Calculated properties

PBE gives Sn substituting for Pb in Li4Au2GaPb [R3m] (1 in 4) a substitution energy of -0.49 eV. LAK gives Mo at the W position in delta-WN (1 out of 18) (remark: doubtful: it includes the strain energy of another functional's geometry) a substitution energy of -0.68 eV. PBE gives CdZn3O4 [R3m] a formation energy of -1.27 eV/atom. PBE gives GaAgNiMn(110) [P4mm] (thickness t = 6.1 Å) a density of states within about 0.2 eV of the Fermi level of 0.677 states/eV per atom, a spin polarisation near the Fermi level of -31.57 % and a largest spin moment on one atom of 3.829 μB. WC gives the (11-20) surface of BAlNP [R3m] (6.3 Å film) a theoretical band gap of 1.33 eV. PET-OMAD-S (machine-learned potential) gives VTi2CN2 [P-3m1] an elastic constant C44 of 189.8 GPa, a Poisson's ratio (Hill average) of 0.252, a longitudinal speed of sound in a polycrystal of 9.423 km/s, a transverse speed of sound in a polycrystal of 5.428 km/s and an elastic Debye temperature of 857.0 K. PBEsol predicts that Ga at the Ge position in stannite-type FeCu2GeS4 (1 out of 4) has a lattice constant a of 5.258 Å, a lattice constant c of 10.42 Å and a change in volume per atom of 0.117 %. PET-OMat-S+D3(BJ) (machine-learned potential) gives SnGeSiN4 [Pm] a formation energy of -0.32 eV/atom. LDA gives the (010) surface of SnSiO4 [Cmmm] (6.4 Å film) a surface energy of 1.30 J/m2. LDA (VWN) predicts that CoFe2O4 [Fd-3m] has a density of states within about 0.4 eV of the Fermi level of 0.946 states/eV per atom, a spin polarisation near the Fermi level of -90.11 % and a largest spin moment on one atom of 2.111 μB. PET-OMat-S (machine-learned potential) predicts that BiIn2Ni6Sb [Pmm2] has a formation energy of -0.03 eV/atom. As measured, Fe3Gd (R-3m) has a saturation moment per atom of 0.4 μB (PuNi3 type). PBEsol predicts that Fe3Gd [R-3m] has a magnetic moment of 2.93 μB/atom.